DFT results

Within r2SCAN+rVV10, harmonic, rhombohedral Na4CaSb2 [R-3m] (element: Ca) is found to have a lowest optical phonon at Γ (negative if imaginary) by r2SCAN of 65 cm⁻¹, a highest phonon at Γ without the LO shift by r2SCAN of 224 cm⁻¹, a lowest phonon among the waves that double the cell (negative if imaginary) by r2SCAN of -23 cm⁻¹, a most imaginary phonon (negative, or 0 if there is none) by r2SCAN of -23 cm⁻¹ and a top of the phonon spectrum by r2SCAN of 240 cm⁻¹.
PtAsS [P213] was studied in r2SCAN, for the best-conducting or the mean polarisation (remark: above a zero of ε1 at 1.53 eV that is too damped to count), where its energy of the lowest plasmon for the best-conducting or the mean polarisation equals 21.35 eV.
Within isotropic Eliashberg theory in PBEsol, cubic La3Sc [Pm-3m] is found to have a superconducting temperature by isotropic Eliashberg theory of 5.1 K.
Within DFT-r2SCAN, hexagonal MoP2 [P-6m2] is found to have a volume of 16.4 Å³/atom.
Within DFT-r2SCAN, rhombohedral InMo2S4 [R-3m] is found to have a calculated band gap of 0.00 eV.
Within DFT-r2SCAN, cubic NaMo2O6 [Fm-3m] is found to have a width of the clear window above the lowest plasmon of 0.97 eV, a width of the hyperbolic range of photon energy of 0.00 eV, a chroma C* of 32, a lightness L* of 37, a redness a* of -2 and a yellowness b* of -32.
Within DFT-r2SCAN, monoclinic AgBi2S3Cl [P2_1/m] is found to have a formation energy of -0.48 eV/atom.
cristobalite-like BPO4 was studied in DFT-HSE06, where its calculated band gap equals 9.53 eV.
Within DFT-r2SCAN, orthorhombic LiSc2O3 [Immm] is found to have a width of the clear window above the lowest plasmon of 3.27 eV, a width of the hyperbolic range of photon energy of 0.25 eV, a chroma C* of 52, a lightness L* of 68, a redness a* of 7 and a yellowness b* of 51.
Within DFT-HSE06, tetragonal BaSrZnN2 [P4/mmm] (carriers: both) is found to have an electron mass in HSE06, in the lightest direction of 0.36 mₑ, an electron mass in HSE06, in the heaviest direction of 1.16 mₑ, a density-of-states mass of the electrons in HSE06 of 0.91 mₑ, an assured density-of-states mass of the electrons in HSE06 of 0.91 mₑ, a complexity factor of the electrons in HSE06 of 1.6 and an assured complexity factor of the electrons in HSE06 of 1.6.
Within a fit to the RPA's screening (on r2SCAN's bands), tetragonal SrGa2I4 [I4/mmm] is found to have an inverse range of the screening of 1.09 Å⁻¹.
cubic YRu [Pm-3m] was studied in PBEsol with the coupling to phonons, where its Sommerfeld coefficient γ equals 4.09 mJ/(mol K²).